r2SCAN+rVV10 gives PH3 on amorphous SiO2 bearing 4.1 nm⁻² F (associative (non-dissociative) adsorption at 0.69 nm⁻²) (remark: one small patch, and a learned potential made the glass; the surface is metastable, as it has a lower form) a minimum nonbonded P(ads)···O(surf) distance of 3.21 Å and a largest change in P-H bond length on adsorption of -0.002 Å. DD-PBE0 on HSE06 geometries predicts that the V_Ga–F_N center in wurtzite GaN (charge q = +1, electron spin 1, symmetry ≈ Cs) (remark: the ground state is unsure) has a net unpaired spin on all fluorine atoms combined of 0.00 electrons, a net unpaired spin on all gallium atoms combined of -0.02 electrons and a net unpaired spin on all nitrogen atoms combined of 2.02 electrons. PBEsol predicts that antipolar orthorhombic (Pbca) HfO2 doped with 6.25 cat.% B, charge-compensated by oxygen vacancies on 1.56% of the O sites (fully relaxed, single Hf30B2O63 SQS) (remark: not checked against measurements) has a relative energy (polar Pca2_1 phase = 0) of -0.4 meV per formula unit. r²SCAN predicts that Cl substituting for Si at the metastable form of the coincidence interface of tetragonal MoSi2(110) with O-terminated α-quartz SiO2(0001) (solute on an Si site, 0.2 Å from the interface, 1.59 nm²/solute, 9:7 matched surface cells, rotated 19°, SiO2 strained by 4.4%/4%) (remark: not checked against measurements; an idealized interface, with no sites tried inside the SiO2; the partner has distorted; the clean interface may be only metastable; the host has moments that may be an artifact; the solute relaxes over 1 Å off that site) has a segregation energy E_seg (zero: solute substituting in bulk MoSi2, negative: bound) of -4.10 eV. LDA gives W-doped polar orthorhombic (Pca2_1) Hf0.5Zr0.5O2 with W on 6.25% of the cation sites and compensating vacancies on 3.12% of the cation sites (unstressed, one Zr15Hf14W2O64 special quasi-random structure, single-domain, long axis labelled 1, positive 3 along the polarization relative to the fluorite parent phase) (remark: not checked against measurements) an elastic constant C44 of 86 GPa, an elastic constant C55 of 92 GPa and an elastic constant C66 of 128 GPa. HSE06-D3(BJ)//r2SCAN+rVV10 predicts that the etch step (*Si)SiCl3 + *Ge-Cl → *Si-*Ge + SiCl4(g) (SiCl4 leaving, with a neighbour's Cl; once the site has reacted with 2 Cl2) on Cl-terminated Si0.5Ge0.5(100)-(2×1) surface with one Cl per dimer atom (1.22 nm² surface cell) (remark: r2SCAN+rVV10 missed its lab check on barriers; includes the strain of a crowded layer; one random arrangement of the alloy) has a kinetic barrier of 0.53 eV. HSE06 on r2SCAN geometries predicts that an O atom (bonded to 1 Ga and 2 Zn; to 1 Ga and 3 Zn without the defect; 3.32 Å from the defect) at interstitial H (charge +1; as a hydroxyl; nearest metals In at 2.5 Å, Zn at 2.6 Å, In at 2.6 Å, Zn at 2.7 Å and Ga at 2.9 Å) in low-density a-InGaZnO4 (ρ = 5.53 g/cm³) (remark: such values missed their lab check; a learned potential made the glass; includes a lasting rearrangement of the glass) has a C_Q(¹⁷O) of 4.48 MHz. B3LYP-D4/C-PCM with no outer waters gives aqueous [Ag(NH2OH)(OH)] (linear, singlet, ligand bound by 1 amine N, protonated at O on N; ligand, in any protonation state: hydroxylamine) a d(Ag–N_amine) of 2.152 Å and a silver–hydroxide bond length of 2.068 Å. rev-vdW-DF2 gives CH3CH(CH3)NC(CH3)NC(CH3)CH3 adsorbed on the Al/Ni termination of NiAl(110) (remark: this method missed its lab check on binding energies) a harmonic free energy of adsorption at 10 Pa and 200 °C of -0.04 eV, a harmonic free energy of adsorption at 10 Pa and 300 °C of 0.30 eV and a harmonic free energy of adsorption at 10 Pa and 400 °C of 0.63 eV. r²SCAN gives a free-standing (111) slab, 3.07 nm thick, of CoSi2 [No. 225] (slab of 30 atomic layers cleaved to leave Si 0.77 Å above the underlying Co plane on each face, upper face carrying an ordered array of 8.2 H adatoms per nm²) a z(H) − z(highest film atom) of 0.95 Å, a closest contact distance from adsorbed hydrogen to any cobalt atom of 1.59 Å and a closest contact distance from adsorbed hydrogen to any silicon atom of 1.71 Å. PBEsol gives LiCaGe2 [No. 62] (geometry optimized at the r²SCAN level, axis convention b < a < c) a ρλ along the a axis at constant λ of 35.1 ×10⁻¹⁶ Ω m², a ρ₀λ product along b (constant mean free path approximation) of 18.1 ×10⁻¹⁶ Ω m², a ρ₀λ product along c (constant mean free path approximation) of 46.9 ×10⁻¹⁶ Ω m² and a product of bulk resistivity and electron mean free path ρ_0λ (constant λ, conductivity averaged over directions) of 28.5 ×10⁻¹⁶ Ω m². DD-RSH-CAM gives Ta on Si's site in 4H-SiC [P63mc] (on the 2a site with 4 C neighbours at a mean 1.88 Å) (remark: a lower state may be missing) a 0–0 transition energy for hole capture starting from charge state 0 of 2.62 eV, a relaxation energy E_rel (hole capture, initial charge 0) of 0.39 eV, an average phonon energy for hole capture in charge state 0 of 83 meV, a lower-bound Huang-Rhys factor for capture of a hole by the defect with charge 0 of 4.7, a classical barrier ΔE_b for non-radiative hole capture in the 0 charge state of 3.21 eV and a photoluminescence peak energy for radiative recombination of a valence-band hole with the defect in charge state 0 of 2.24 eV. one-shot HSE06 on r2SCAN+rVV10 orbitals and geometries gives a T-phase (P42/nmc) ZrO2 (001) film with 6 layers of metal ions and vacuum on both sides (HF adsorbed on both surfaces at 2 per 26 Å² each, indexed to lattice parameters 3.6, 3.6 and 5.2 Å) (remark: this method missed its lab check; it may have no barrier to the lower form; sensitive to the arrangement of H; only metastable; the k-mesh can miss a band edge) an IP (bulk VBM, average of both sides) of 8.79 eV. PBEsol predicts that site-exchange disorder in ZrSi [No. 63] (S_LRO = 0.75, versus 1 for the ordered crystal and 0 for random site occupancy) (remark: the lattice partly rebuilt itself on relaxing; a cell changed shape, which a film might not allow) has a root mean square deviation (RMSD) of atomic positions from the lattice sites of 0.47 Å and a largest principal strain against the perfect crystal at equal volume (in any cell, uncertain by up to 2 points) of 4.2 %. r2SCAN-D4//ωB97X-D3(BJ) predicts that the gas-phase dissociative ionization e⁻ + BH2(OMe) → BH(OMe)⁺ + H + 2 e⁻ (remark: not checked against measurements) has a 0 K thermochemical limit for the reaction of 10.76 eV. RPBE//r2SCAN+rVV10 gives the etch step (*Si)CF3 + HF(g) → *SiF + CHF3(g) (HF breaking the last C-Si back bond; once the site has reacted with 2 F2; C in place of the reacting Si atom) on Si(100)-(2×1), with one F on each dimer atom (1.18 nm² cell) (remark: not checked against measurements; may include the relief of strain in an etched pit) a ΔE (separated reactants → separated products) of -1.96 eV, an E(adsorbed products) − E(separated reactants) of -1.74 eV and a desorption energy of the gas-phase product of -0.22 eV. optB88-vdW//rev-vdW-DF2 gives SiF adsorbed on Si-terminated Mo5Si3(110) (remark: the same calculation in rev-vdW-DF2 missed its lab check) a ΔE_f (vs. HF(g), SiH4(g), H2(g)) of -1.63 eV. r2SCAN ΔSCF on r2SCAN+rVV10 geometries predicts that a Cl atom (bonded to 3 Cu of the surface) of reacted Al2Cl6 (split into Al2Cl5 (on Cu) and Cl (on Cu)) on clean Cu(111) (adsorbate coverage of 1.14 per nm²) (remark: its lab check passed, but had no case like this; other products may be lower) has a BE(Cl 2p3/2) relative to the Fermi edge with single-line experimental calibration of 198.23 eV. RPBE at r2SCAN's lattice predicts that N_O in bixbyite In2O3 [No. 206] (q = 0, point group C1) has an average N–In bond length over 3 bonds to the defect N of 2.166 Å. CCSD(T)//ωB97X-D3(BJ) predicts that the gas-phase dissociative electron attachment e⁻ + TaCl(NMe2) → Ta(NMe2) + Cl⁻ (remark: not checked against measurements; a ground state's spin is unsure) has a 0 K thermochemical limit for the reaction of 1.49 eV. r²SCAN predicts that Sb on Y's site in cubic Y2O3 [Ia-3] (charge 0, on the Y site with 6 O at 2.28 Å) has an average partial charge from Bader analysis of 3 oxygen atoms 2.1 Å away from the defect center of -1.42 e, an average partial charge from Bader analysis of 3 oxygen atoms 2.5 Å away from the defect center of -1.43 e, an average partial charge from Bader analysis of 3 yttrium atoms 3.5 Å away from the defect center of 2.20 e, an average partial charge from Bader analysis of 3 yttrium atoms 3.6 Å away from the defect center of 2.19 e and an average partial charge from Bader analysis of 5 yttrium atoms 4.0 Å away from the defect center of 2.20 e. rev-vdW-DF2//r2SCAN+rVV10 gives the reaction OH* + Hacac → acac* + H2O (Hacac = acetylacetone (enol)) on amorphous MoO3 with 4.1 OH per nm² (a model of molybdenum's native oxide) (1.46 nm² cell) (remark: not checked against measurements; one patch of a glass that a learned potential made) a reaction energy to the adsorbed products, relative to the separated reactants of -0.44 eV, a ΔE_rxn (separated reactants → separated products) of 0.79 eV, a ΔE_rxn (separated reactants → separated products, surface annealed) of -0.12 eV and a product desorption energy of 1.23 eV. RPBE on r2SCAN+rVV10 geometries predicts that one Sc atom on free-standing graphene with a divacancy whose 4 rim atoms are replaced by N (remark: not checked against measurements; leaving the opening costs more) has a through-sheet diffusion barrier from where the atom lands of 1.11 eV. r2SCAN ΔSCF predicts that Rh on Sn's site in rutile SnO2 [P42/mnm] (charge -1, atom: Sn with 6 O at 2.04 to 2.09 Å, 3.2 Å from the defect) (remark: such values missed their lab check, which had only other elements) has a Sn 3d binding energy shift with respect to the pristine bulk of -0.57 eV, an initial-state component of the tin 3d XPS chemical shift, referenced to the defect-free host of -0.51 eV and a screening contribution to the Sn 3d binding-energy shift with respect to the pristine crystal of -0.06 eV. harmonic transition-state theory on optB88-vdW//rev-vdW-DF2 predicts that *AlBr2 → *AlBr + *Br on the Al/Sc-terminated Al3Sc(111) facet (remark: the same calculation in rev-vdW-DF2 missed its lab check on barriers) has a log10 k_fwd (s⁻¹) at 200 °C of 11.3, a log10 k_fwd (s⁻¹) at 300 °C of 11.5, a log10 k_fwd (s⁻¹) at 400 °C of 11.7 and a 300 °C reverse rate constant per site at unit coverages, log10(k/s⁻¹) of 10.4. PBEsol (partly with r2SCAN force constants) + T-matrix and Boltzmann transport gives Y_Ge in rutile GeO2 (charge -1, defect conc. 1E20 cm-3, w/o free-carrier scattering) (remark: the same calculation in r2SCAN missed its lab check on dopants that give free carriers; the defect's scattering is probably a little low; rough, as an atom is too loosely held to be harmonic) a defect contribution to the mean phonon scattering rate at 1.5 THz of 1.5 ns⁻¹, a defect contribution to the mean phonon scattering rate at 2 THz of 3.1 ns⁻¹, a defect contribution to the mean phonon scattering rate at 3 THz of 16 ns⁻¹, a defect contribution to the mean phonon scattering rate at 4 THz of 87 ns⁻¹, a defect contribution to the mean phonon scattering rate at 6 THz of 110 ns⁻¹ and a defect contribution to the mean phonon scattering rate at 8 THz of 130 ns⁻¹. r²SCAN gives Y-doped ZnO (P63mc, 2.78% of Zn sites substituted, 1.2×10²¹ cm⁻³) (periodic dopants in charge state q = 0, undoped lattice parameters from r2SCAN, w/o SOC) (remark: the same calculation in HSE06 missed its lab check) a Fermi energy referenced to the VBM of 2.461 eV, a shift of the absorption edge to higher energy of 1.366 eV, an optical effective mass of electrons m*_opt of 0.470 mₑ and an unscreened plasma frequency of 1.86 eV. LAK on r2SCAN geometries predicts that a Zn atom (neighbours O at 1.98, 1.99, 2.03, 2.07 and 2.20 Å; nearest metal Zn at 2.78 Å; 4.38 Å from the defect) at interstitial H (charge 0; as H on metal; nearest metals Zn at 1.7 Å, Zn at 1.8 Å, Zn at 2.5 Å, Zn at 3.1 Å and In at 3.3 Å) in amorphous In-Zn oxide (In:Zn = 1:2) (remark: a learned potential made the glass; the structure isn't a minimum in HSE06; the isotropic part lacks core polarization; this form is never the stable one in HSE06) has a zinc-67 isotropic hyperfine constant of -11.2 MHz, a zinc-67 principal hyperfine parameter A of smallest magnitude of -6.5 MHz, an intermediate-magnitude ⁶⁷Zn A-tensor principal component of -10.8 MHz and a principal ⁶⁷Zn hyperfine coupling constant of largest magnitude of -16.4 MHz. rev-vdW-DF2 predicts that the band of the rock of CH3 bonded to N (mixed with the antisymmetric deformation of CH3 bonded to N; the highest in wavenumber of 3 such; 3 modes per cell) at the reacting site after the step Ge-H* + Hf(NMe2)4 → Ge-Hf(NMe2)3* + HNMe2 on Ge(100)-(2×1), with one H on each dimer atom (1.3 nm² cell) (remark: the product may have lower forms) has a harmonic band position averaged over modes with intensities as weights of 1245 1/cm. rev-vdW-DF2 gives the reaction cyclo[CH2CH2CH2CHCH2CH2CHCH]* → cod* + H* on Si-terminated PtSi(011) (axes b < a < c) (cod: 1,5-cyclooctadiene) (remark: not checked against measurements) a reaction energy at infinite separation of the adsorbed species of 0.19 eV. RPBE predicts that Ta at the bcc Mo Σ5 (210)[001] symmetric tilt GB (one solute per 0.89 nm² of boundary area) (remark: only its sign in r2SCAN was checked against measurements) has a change in ideal work of separation per segregant atom, Rice-Wang thermodynamic model, segregant remaining at its as-fractured site (negative if embrittling) of 0.17 eV. RPBE on rescaled rev-vdW-DF2 geometries predicts that one antimony atom incorporated on the iridium sublattice of IrAl at 4.4 Å below the Al/Ir-terminated (110) face (remark: the same calculation in rev-vdW-DF2 missed its lab check on pure metals) has an energy change on replacing one iridium atom with antimony drawn from gaseous SbH3 less 3/2 H2, the removed atom going to solid iridium of 3.63 eV.